DFT results

r2SCAN meta-GGA gives orthorhombic AgAu<sub>10</sub>Ga<sub>2</sub> (Fmmm) an Ag 4d partial density of states at the Fermi level per eV per Ag atom of 0.028, an Au 5d partial density of states at the Fermi level per eV per Au atom of 0.080, a Ga 4s partial density of states at the Fermi level per eV per Ga atom of 0.069 and a Ga 4p partial density of states at the Fermi level per eV per Ga atom of 0.38.

r2SCAN meta-GGA gives LaSi2 (C2/m) a La 5d partial density of states at the Fermi level per eV per La atom of 0.36, a La 4f partial density of states at the Fermi level per eV per La atom of 0.056 and a Si 3p partial density of states at the Fermi level per eV per Si atom of 0.095.

r2SCAN meta-GGA gives monoclinic Ti<sub>4</sub>V<sub>2</sub>C<sub>3</sub>As<sub>3</sub> (C2/c) a Ti 3d partial density of states at the Fermi level per eV per Ti atom of 0.65, a V 3d partial density of states at the Fermi level per eV per V atom of 0.95, a C 2p partial density of states at the Fermi level per eV per C atom of 0.11, an As 4s partial density of states at the Fermi level per eV per As atom of 0.015 and an As 4p partial density of states at the Fermi level per eV per As atom of 0.36.

r2SCAN meta-GGA gives monoclinic BaMg<sub>2</sub>Si<sub>2</sub> (P2<sub>1</sub>/m) a Ba 5d partial density of states at the Fermi level per eV per Ba atom of 0.14 and a Si 3p partial density of states at the Fermi level per eV per Si atom of 0.27.

r2SCAN meta-GGA gives monoclinic Ca<sub>3</sub>Ag<sub>7</sub>Ge<sub>4</sub> (C2/m) a Ca 3d partial density of states at the Fermi level per eV per Ca atom of 0.30, an Ag 4d partial density of states at the Fermi level per eV per Ag atom of 0.067, a Ge 4s partial density of states at the Fermi level per eV per Ge atom of 0.027 and a Ge 4p partial density of states at the Fermi level per eV per Ge atom of 0.61.

r2SCAN meta-GGA gives monoclinic Sr<sub>8</sub>Cu<sub>2</sub>Au (C2/m) a Sr 4d partial density of states at the Fermi level per eV per Sr atom of 0.69, a Cu 3d partial density of states at the Fermi level per eV per Cu atom of 0.033 and an Au 5d partial density of states at the Fermi level per eV per Au atom of 0.025.

r2SCAN meta-GGA predicts that orthorhombic Sr<sub>6</sub>Au<sub>2</sub>In (Immm) has a Sr 4d partial density of states at the Fermi level per eV per Sr atom of 0.67, an Au 5d partial density of states at the Fermi level per eV per Au atom of 0.041, an In 5s partial density of states at the Fermi level per eV per In atom of 0.026 and an In 5p partial density of states at the Fermi level per eV per In atom of 1.16.

r2SCAN meta-GGA gives W7Cr (R-3m) a W 5d partial density of states at the Fermi level per eV per W atom of 0.32 and a Cr 3d partial density of states at the Fermi level per eV per Cr atom of 0.72.